formula  symmetry  case  functional  percentage ratio of third-order to harmonic forces under classical thermal sampling  4ph percentage of the scattering rate of heat-carrying modes  percentage of lattice thermal conductivity from wave-like tunnelling
Ca3SbP  Pnma  at 600 K  r2SCAN+rVV10  27  23  37
A15 Nb3Si  Pm-3n, no. 223  at 300 K  r²SCAN  15  7  1